First-principles data

Nb2W2Se5Te3 [P3m1], neutral Te vacancy (site 3 of 3), 36-atom cell
functional: DFT (LDA)
D(E) averaged from about 0.4 eV below to about 0.4 eV above EF: 0.458 states/eV per atom

RhCo [Pmmn]
functional: DFT-r2SCAN
net magnetic moment μ: 1.2 μ_B/atom

Li2AlInTe4 [I-4]
functional: DFT-PBEsol
mass density: 4.459 g/cc
avg. NN distance rNN: 2.672 Å
lattice constant a: 6.391 Å
c-axis lattice parameter: 12.15 Å
average nearest-neighbor distance around In (CN = 4): 2.790 Å
average nearest-neighbor distance around Al (CN = 4): 2.621 Å

Co2NiSi6 (cobalt nickel silicide) [I4/mmm], (100) surface, 5.6 Å thin film
functional: DFT-PBEsol
avg. NN distance rNN: 2.265 Å
slab thickness d between the centres of the outermost atoms: 4.106 Å
minimum nearest-neighbour distance: 2.230 Å

NdRh2Si2 (neodymium rhodium silicide) [I4/mmm], (100) surface, 8.1 Å thin film
functional: DFT-PBEsol
avg. NN distance rNN: 2.494 Å
slab thickness d between the centres of the outermost atoms: 6.224 Å
minimum nearest-neighbour distance: 2.339 Å

WCu intermetallic [P4/nmm]
functional: vdW-DF-cx
cell volume per atom: 14 Å³/atom

MoCo intermetallic [P4/mmm], (101) surface, 17.0 Å thin film
functional: AM05
remark: doubtful: it includes the strain energy of another functional's geometry
surface energy per unit area: 3.0 J m⁻²

GaAlO3 (gallium aluminum oxide) [R-3], neutral V_Al center, 40 atoms/cell
functional: DFT (LDA)
net magnetic moment of the simulation cell (spin only): 3 μB
maximum site-projected spin moment: 0.368 μB

YAlO3 (yttrium aluminum oxide) [R32], Mg_Al center, 1 of 8 replaced
functional: DFT-r2SCAN
lattice constant a: 5.367 Å
c-axis lattice parameter: 13.85 Å
⟨d⟩ from the doped site to its 6 NNs: 2.140 Å
lattice volume change on a per-atom basis: 1.289 %

Ti12In2GaSn intermetallic [P-6m2]
functional: DFT-r2SCAN
D(E) averaged from about 0.4 eV below to about 0.4 eV above EF: 0.983 states/eV per atom

AlGa3N4 (aluminum gallium nitride) [Cm]
functional: HSEsol
calculated electronic band gap: 3.7 eV
experiment: Al0.25Ga0.75N (alloy): optical gap 4.2 eV (film, nanostructure, 10 K, approximate absorption edge, waveguide layer in GaN quantum dot heterostructure, photoluminescence excitation)

GaAl2P2As [P3m1], Pb substituting for Al (next to 3 As and 1 P), 1 in 8
functional: DFT-HSE06
calculated largest spacing between adjacent energy levels near the Fermi level: 0.938 eV
calculated energy gap between occupied and unoccupied states: 0.000 eV